Computed values

Compound & Symmetry & System & Method & Median optical transition energy [eV] \\
\hline
VTlBr₆ & F4̄3m & - & DFT (r2SCAN) & 1.453 \\
thortveitite-type Sc2Ge2O7 & C2/m & at 12 GPa & DFT (r2SCAN) & 9.803 \\